Simulation summary

ordered Hg0.5Zn0.5Se(11-20) surface (space group P3m1, No. 156), 6.2 Å film by DFT-PBEsol -> surface energy 0.2 J/m²
AlBN2 (space group P3m1), (11-20) surface, 4.3 Å film by PET-OMAD-S (machine-learned potential) -> surface energy 1.5 J/m²
NiCu3(11-20) surface (space group R-3m, No. 166), 7.4 Å film by DFT-r2SCAN (remark: doubtful: it includes the strain energy of another functional's geometry) -> surface energy 2.1 J/m²
InAlAsSb(11-20) surface (space group P3m1, No. 156), 6.5 Å film by DFT-PBEsol -> surface energy 0.6 J/m²
WMoGe2Si2(010) surface (space group Cmmm, No. 65), 16.2 Å film by PET-OMAD-S (machine-learned potential) -> surface energy 1.9 J/m²
Al6As5P(10-10) surface (space group P31m, No. 157), 18.1 Å film by r2SCAN+D3(BJ)-ATM -> surface energy 0.9 J/m²
BiTaO4 (space group I41/amd), (110) surface, 5.3 Å film by SevenNet-0 (machine-learned potential) -> surface energy 0.5 J/m²
ordered Zr0.5Ti0.5N(010) surface (space group Pmmn, No. 59), 8.8 Å film by DFT-PBEsol -> surface energy 1.5 J/m²